First-principles data

La4Pd2Sn5 [C2/m], (110) surface, 4.3 Å film / vdW-DF-C09 / electronic DOS in a window of about ±0.2 eV centered on the Fermi energy 0.897 states/eV per atom